{"compound": "wurtzite GaN", "space_group": "P63mc", "system": "Na on Ga's site, charge +1, spin 3/2, about C3v symmetry, nucleus: N with 3 Ga at 1.94 to 1.96 Å and 1 Na at 2.23 Å, with the most spin, mean of 3 alike", "method": "HSE", "¹⁴N isotropic hyperfine coupling constant [MHz]": 8.33, "¹⁴N anisotropic hyperfine constant b (A∥ = a + 2b) [MHz]": 11.7, "¹⁴N NQCC [MHz]": 3.94, "electric field gradient asymmetry parameter": 0.03, "net unpaired spin inside the atomic Voronoi polyhedron [electrons]": 0.750, "atomic s spin population ρs (PAW sphere) [electrons]": 0.019}
{"compound": "β-silicon nitride", "system": "Ta interstitial, charge +3, spin 1, about S6 symmetry, nucleus: N with 3 Si at 1.78 to 1.80 Å and 1 Ta at 2.34 Å, 2.34 Å from the atom with the most spin, mean of 6 alike", "method": "HSE", "¹⁴N isotropic hyperfine coupling constant [MHz]": -1.05, "¹⁴N anisotropic hyperfine constant b (A∥ = a + 2b) [MHz]": -0.38, "¹⁴N NQCC [MHz]": -0.90, "electric field gradient asymmetry parameter": 0.37, "net unpaired spin inside the atomic Voronoi polyhedron [electrons]": 0.027, "atomic s spin population ρs (PAW sphere) [electrons]": -0.001}